DFT results

| Compound | Symmetry | Case | Functional | Remark | Work function [eV] |
|---|---|---|---|---|---|
| WCr3 | No. 225 | (110) slab, d_slab = 6.2 Å | r2SCAN | doubtful | 4.85 |